formula  symmetry  system  functional  remark  result  experimental value
rhombohedral Li2 Nb1 O6 Ta1  R-3  uniaxially strained by +1% along [11-20], zero transverse strain  PBEsol  -  mean nearest-neighbour distance 1.986 angstrom; shortest center-to-vertex distance in the O coordination polyhedron 1.978 angstrom; longest O bond length in the first coordination shell 2.016 angstrom  -
tetragonal Cd1 Sb4 Zn5  P-42m  -  revTPSS  -  calculated band gap 0.00 eV  -
CdZnS2  P3m1  -  LDA  doubtful: it includes the strain energy of another functional's geometry  total-energy difference E − E_R3m 1.47 meV/atom  -
InGaSb2  P3m1  -  PBEsol  doubtful  G_Hill 24.13 GPa; E_Hill 61.59 GPa; elastic modulus C11 79.71 GPa; elastic modulus C12 30.91 GPa; elastic modulus C13 23.49 GPa; elastic modulus C33 98.41 GPa  -
monoclinic Mg2 O7 Zn5  Cm  -2.4% (001) biaxial strain  PBEsol  -  longest O bond length in the first coordination shell 1.972 angstrom; out-of-plane strain normal to (001) 2.341 %  -
rhombohedral Pb2 Rh3 S2  R-3m  -  AM05  -  formation energy per atom -0.35 eV atom⁻¹  -
orthorhombic As3 In6 P1 Sb2  Pmm2  -  LDA  doubtful  G_Hill 10.33 GPa; E_Hill 29.21 GPa; ν_H 0.413; theoretical Vickers hardness (H_v, empirical model) 1.560 GPa; polycrystalline longitudinal sound velocity 3.513 km s⁻¹; aggregate shear-wave velocity V_S 1.351 km s⁻¹  -
cubic strontium magnesium tungstate (Sr2MgWO6)  Fm-3m  at 2 gigapascals  PBE  -  calculated band gap 2.87 eV  Sr2MgWO6 (phase not stated) at ambient pressure: optical gap 3.6 eV (absorption onset, approximate)
Sn2Ge2P2IBr  -  sheet, -0.75% biaxial strain in its plane  r²SCAN  doubtful  EA 4.20 eV  -
GeSi7  I-42m  -  PBEsol  -  G_Hill 60.63 GPa; E_Hill 148.8 GPa; elastic modulus C11 152.1 GPa; elastic modulus C12 60.11 GPa; elastic modulus C13 60.11 GPa  -
tetragonal Ba1 O1 Sr1 Te1  P4/mmm  -  LDA  -  electron effective mass m* 0.28 m_0  -
rhombohedral C1 Si6  R3m  -  r²SCAN  -  mean density of states in a window of roughly ±0.4 eV centred on E_F 0.061 states/eV per atom  -